PBEsol run on orthorhombic TaBiPb2O6 (space group Amm2, orthorhombic), -0.75% biaxial strain in the (001) plane finished: unit-cell edge length a = 8.006 Å, unit-cell edge length b = 6.279 Å, length of lattice vector c = 6.612 Å, density = 8.995 g/cm^3, average nearest-neighbor distance ⟨d_NN⟩ = 2.065 Å, minimum first-shell distance around Ta = 1.848 Å
LDA run on PtAl4 (space group C2/m), at 10 GPa finished: unit-cell edge length a = 8.713 Å, unit-cell edge length b = 2.820 Å, length of lattice vector c = 6.478 Å, density = 7.203 g/cm^3, average nearest-neighbor distance ⟨d_NN⟩ = 2.597 Å